DFT results

initially bare Si(100), with buckled dimers (p(2×2)), then modified (added Br: 13.5 per nm²), recoil ejection of Si2Br5 from the surface, kick along the outward normal to the group Si2Br5 as a whole, which has 1 Si-Si bond to the surface and whose Si lies 3.48 Å below the highest atom, 1.18 nm² cell at 0 K, one trajectory after a recoil of 1.925 eV by r2SCAN molecular dynamics (remark: may be off, as the trajectory didn't conserve energy well) => largest displacement in the slab (as the Si2Br5 comes clear) 2.39 Å
gaseous YPhCl2, name: dichloro(phenyl)yttrium by ωB97M-V//ωB97X-D3(BJ) => change in the cation's energy on relaxing from the neutral's geometry (the cation is rearranged) -1.58 eV, change in the anion's energy on relaxing from the neutral's geometry (the anion is rearranged) -0.31 eV
amorphous In-Zn oxide (In:Zn = 1:2), O atom (bonded to 2 In and 1 Zn; 3.19 Å from the defect) at an O vacancy with one H 2.5 Å away (charge -1; as H on metal; the missing O was bonded to 1 In and 3 Zn; the metals nearest to the vacant site are In at 1.6 Å, Zn at 1.8 Å, Zn at 1.8 Å, Zn at 2.1 Å and In at 3.4 Å) by r2SCAN meta-GGA (remark: not checked against measurements; a learned potential made the glass; it may ionize in a larger cell; metals trap two of the electrons, and in HSE06 such forms are almost never as stable as charge +1; without the cell's charged background, about 0.2 eV higher per unit of positive charge; with the core hole its sign may differ) => initial-state O 1s binding-energy shift (relative to its element's mean in the defect-free film) -0.07 eV, initial-state O 1s binding-energy shift (relative to the same atom without the defect) -0.28 eV
the reaction Ta(N(CH3)2)5(NH)* + H* → Ta(N(CH3)2)4(NH)* + HN(CH3)2* on N-terminated ε-TaN(10-11) by rev-vdW-DF2 (remark: this method missed its lab check) => activation barrier from the separately adsorbed reactants 1.85 eV
O vacancy with added F near the SiO2/Si(001) interface (model 3), 5.6 angstroms inside the SiO2 (amorphous) from interface 1 by HSE06 hybrid DFT (remark: one site in one model) => net spin moment (charge state +1) 0.00 μB, length of the F atom's shortest bond, to Si (charge state +1) 1.765 Å, intrinsic atomic orbital (IAO) charge of the F atom (charge state +1) -0.46 e
cubic Sc2O3, molybdenum interstitial defect (Mo_i), using elemental reference phases for the atomic chemical potentials by HSE06 hybrid DFT (remark: a lower state may be missing; a hybrid suits this metal reservoir poorly; not checked against measurements) => formation energy with Fermi level in mid gap 3.54 eV, most stable charge with Fermi level in mid gap 3 e, formation energy with Fermi level at valence band top (charge +5) -8.01 eV, formation energy with Fermi level at valence band top (charge +4) -6.68 eV, formation energy with Fermi level at valence band top (charge +3) -5.03 eV, formation energy with Fermi level at valence band top (charge +2) -2.12 eV
bare Nb(110), ordered monolayer of the phosphonic acid C6H7O3P (R-PO(OH)2 → RPO3H* + ½ H2, R = phenyl), 3.72 molecules per nm², 2 per cell by r2SCAN+rVV10 on rev-vdW-DF2 geometries (remark: this kind of calculation missed its lab check; such changes were mostly too negative; a ring has leant over, and binds through its carbons; a proton has passed between the heads, so the equation gives their average form) => change in work function on coating -1.35 eV
Si36F8O68 model of FSG (SiOF) containing 7 atom % F, reaction Si-O + H2S → Si-SH + H-O of one molecule with one Si-O bond, scission of a representative 1.62 Å bond, with 4 O around the attacked silicon and 2 Si subtending 142° at the leaving oxygen by transition-state theory on r2SCAN+rVV10 (remark: not checked against measurements; the glass is a bond-switching model; may be several orders of magnitude too high; no tunnelling or back reaction) => log10 of the rate constant in s⁻¹ (once the molecule is beside the bond, 25 °C) -33.0, log10 of the rate per bond in s⁻¹ (in equilibrium with the gas at 1 bar, 25 °C) -33.1
entrance-channel complex of the protolysis AlH(CH3)2(g) + CH3C(O)OH(g) → Al(CH3C(O)O)(CH3)2(g) + H2(g), multiplicity: singlet by ωB97X-D3(BJ) => H-H distance (bond that the reaction forms) 1.37 Å, H-H Mayer bond order (bond that the reaction forms) 0.22
alpha-quartz GeO2 (P3_121), fluorine–hafnium complex (F_O–Hf_Ge), charge 0, spin 1/2, about C1 symmetry, nucleus: O with 2 Ge at 1.74 to 1.77 Å, 1.77 Å from the atom with the most spin, the higher in isotropic coupling's size of 2 such by HSE06 hybrid DFT (remark: this charge is never the stable one) => isotropic ¹⁷O hyperfine coupling a -67.3 MHz, axial ¹⁷O hyperfine coupling b (A∥ = a + 2b) -23.3 MHz, quadrupole coupling eQVzz/h of ¹⁷O -6.71 MHz, field-gradient asymmetry η 0.75, net spin on the atom (in its Voronoi cell) 0.136 electrons, net s spin on the atom (in its PAW sphere) 0.008 electrons
a single Ti adatom on W(110), with half a layer of O in threefold hollows (2×1), including any reaction with the surface by r2SCAN+rVV10 (remark: this method missed its lab check; it reacts with the surface, and a lower structure may well be missing) => binding energy against the free atom (positive if bound) 5.08 eV
initially bare diamond(100), with symmetric dimers (2×1), after adsorbing 7.9 HCl per nm², lateral cell area of 1.01 nm² by r2SCAN+rVV10 (remark: r2SCAN+rVV10's magnetism here may be an artefact) => mean Bader charge (added H bonded to 1 C) 0.08 e, mean H-C bond length (added H bonded to 1 C) 1.083 Å
pristine hexagonal La2O3(0001), O atom (in C5H7O2; bonded to C, and to 2 La of the surface) of reacted acetylacetone (enol) (split into C5H7O2 (on La) and H (on O)), adsorbate coverage of 0.83 per nm² by r2SCAN ΔSCF on r2SCAN+rVV10 geometries (remark: its lab check passed, but had no case like this; the substrate's O line converged slowly; other products may be lower; a little less sure, as it converged slowly) => core-level O 1s binding-energy shift (relative to the substrate's own line) 3.00 eV, final-state (screening) part of the O 1s shift (relative to the substrate's own line) 1.00 eV
the reaction SiH3CH3* → CH3* + SiH3* on Si-terminated CoSi2(111) precovered with 3.4 acac per nm², 1.49 nm² cell, acac: acetylacetonate by r2SCAN+rVV10//rev-vdW-DF2 (remark: the same calculation in rev-vdW-DF2 missed its lab check on clean surfaces' barriers; the layer has a lower arrangement that the search missed; the surface itself rearranges; the layer rearranges into a higher form than its reference, and a lower one may exist; the barrier may be too low, as DFT didn't follow the whole path) => energy of the transition state relative to the gas-phase reactant 0.73 eV
parallel bilayer of CdI2-type ZnCl2 on HfS2 sliding from AbC AbC to AbC BcA stacking, stacking listed bottom to top, anions in uppercase, layers strained to a common in-plane lattice constant by DFT-LDA (remark: not checked against measurements) => peak interlayer shear stress (out of AbC AbC stacking) 348 MPa
Sn at the Ru(0001)/TiN(111) coincidence interface with Ti-terminated TiN, one solute atom per 1.01 nm², with TiN strained 0.3% and 0.3% to fit a 16:13 surface-cell match at 13.9° rotation by RPBE (remark: the same calculation in r2SCAN missed its lab check; an idealized interface, with no sites tried inside the TiN; the conductor would break within itself first) => Rice-Wang change in the work of separation per solute atom (negative if embrittling) (solute on the TiN fracture surface) -1.06 eV
clean GaAs(111)A-2×2, neutral Sn atom on Ga's site, 1.66 nm² cell by rev-vdW-DF2//r2SCAN+rVV10 (remark: r2SCAN+rVV10 missed its lab check) => segregation energy from the fifth atomic layer to the top atomic layer (negative if favourable) -0.68 eV, segregation energy from the fifth atomic layer to the third atomic layer (negative if favourable) -0.09 eV
bare bixbyite In2O3(111), O atom (bonded to Mo, and to In of the surface) of intact adsorbed MoO2Cl2, coverage 0.56 per nm² by r2SCAN ΔSCF on r2SCAN+rVV10 geometries (remark: its lab check passed, but had no case like this; at best metastable, as a reacted form is lower) => initial-state part of the O 1s shift (relative to the substrate's own line) 1.41 eV
Cu2Al3 (P-3m1), unsupported (0001) film with a thickness of 1 nm, made, [1-100] transport at 300 K, 10 atomic layers, two Al-terminated surfaces with an as-cut outer Al–Cu interlayer distance of 0.95 Å by PBEsol on rescaled r2SCAN geometries (remark: not checked against measurements) => ballistic conductance per width 10.4 G₀/nm, ballistic conductance per cross-sectional area 0.811 ×10¹⁵ S/m², ratio to the bulk's ballistic conductance per area 1.37, ratio to the bulk's conductivity (at the same constant relaxation time) 1.18
(101) face of alpha-cristobalite SiO2 carrying 4.9 hydroxyls per square nanometre as single silanols, Sb atom (in ClHSSb; bonded to Cl and S, and to O of the surface) of the adsorbed product of the step O-SbCl2* + H2S → O-SbCl(SH)* + HCl (earlier: SbCl3 binds at O-H and loses Cl as HCl), adsorbate coverage of 0.61 per nm² by r2SCAN+rVV10 (remark: the product may have lower forms) => bond length Sb-Cl 2.36 Å, bond length Sb-S 2.43 Å, bond length Sb-O (to the surface) 1.96 Å, height above the adsorbate-free surface's top heavy atom 1.3 Å
a Si vacancy near the interface of SiO2 on 4H-SiC(1-100), 1.1 Å into the 4H-SiC from interface 2, at a site bonded to 3 C + 1 O, Fermi level at the VBM of 4H-SiC, against Si by HSE06 hybrid DFT (remark: one site in one model; includes a wider rearrangement of the stack; its rebonding leaves an atom further out short of a bond; a broken-symmetry spin state; not checked against measurements) => formation energy (charge -1) 10.28 eV, formation energy (charge -2) 12.55 eV
OsAl (Pm-3m), ruthenium substitutional on osmium (Ru_Os), Δμ_i ≤ 0 and vacancy E_f ≥ 0 as the only bounds on the rich limits, no limits from other compounds by optB86b-vdW on r2SCAN geometries (remark: not checked against measurements) => solution energy (Os-rich, Ru from bulk Ru) -0.51 eV, solution energy (Al-rich, Ru from bulk Ru) -1.25 eV
V_Ge near the SiO2/Si0.75Ge0.25(110) interface with Si0.75Ge0.25 coherently strained to Si, 4.6 Å into the Si0.75Ge0.25 from interface 2, at a site bonded to 4 Si, Fermi level at the VBM of Si0.75Ge0.25, against Ge by HISS (remark: one site in one model; not checked against measurements) => formation energy (charge -2) 5.34 eV
alpha-Al2O3 (R-3c), N on O's site next to Si on Al's site, charge -1, spin 1/2, about C1 symmetry, nucleus: Al with 5 O at 1.87 to 2.01 Å and 1 N at 1.92 Å, 3.25 Å from the atom with the most spin by PBEsol on HSE06 geometries (remark: this charge is never the stable one; the isotropic part lacks core polarization) => isotropic ²⁷Al hyperfine coupling a 27.4 MHz, axial ²⁷Al hyperfine coupling b (A∥ = a + 2b) 0.89 MHz